crystal	case	method	remark	lowest-direction migration energy relative to bulk [eV]	migration barrier in the easiest direction minus the bulk's, plus the segregation energy [eV]
diffusion of the pair of substitutional Ti and a vacancy on Al sites along the Σ5 (310)[001] symmetric tilt grain boundary in L12 Al3Sc	-	r2SCAN	not checked against measurements; not relaxed in its magnetic state	0.69	-1.64
diffusion of the Si self-interstitial along the Σ5 (310)[001] symmetric tilt grain boundary in fluorite CoSi2	-	RPBE	not checked against measurements; the defect's lowest form includes an antisite, and might come apart; a path might leave an antisite behind; may depend on the cell's width	-1.40	-2.45
diffusion of the pair of substitutional S and a vacancy on Ru sites along the coincidence interface of RuAl(110) with Ta-terminated WC-type TaN(0001)	6:10 supercell match, relative rotation 24.7°, with the strain (1.6% and -0.5%) applied to TaN	PBEsol	the same calculation in r2SCAN missed its lab check; an idealized interface; the defect's lowest form includes an antisite, and might come apart; a path might leave an antisite behind	1.66	0.74
diffusion of the pair of substitutional Si and a vacancy on Ni sites along the Σ9 (221)[1-10] symmetric tilt grain boundary in CsCl-type NiAl	-	PBEsol	not checked against measurements; a path might leave an antisite behind; the defect's lowest form includes an antisite, and might come apart; a lower path may exist	-0.05	-1.80